DFT-r2SCAN predicts that PbMgSe$_{2}$ (space group Pmc2$_{1}$, #26) has a theoretical E$_{g}$ (direct) of 2.409 eV.